Simulation summary

| formula | symmetry | case | method | result |
|---|---|---|---|---|
| ordered PdNi₃Ge₃.₅Si₀.₅ | Pm | - | SevenNet-0 (machine-learned potential) | enthalpy of formation -0.4 eV atom⁻¹ |
| AgNaBrI | R3m | - | PBE+D3(BJ) | orientationally averaged effective hole mass (harmonic average) 0.853 m_e |
| CoRbPBr | Cc | - | PBEsol | crystal density 3.839 g/cc; mean distance to the closest neighbouring atom 2.509 Å; unit-cell parameter a 8.109 Å; cell length b 11.50 Å; lattice constant c 4.986 Å; β angle of the conventional unit cell 108.2 ° |
| Ni₈CoPt₃ | Pmmm | at the lattice parameters of Fe₃CoNi₈ | PBEsol | mean distance to the closest neighbouring atom 2.451 Å; mean Pt-site bond distance (CN = 12) 2.464 Å |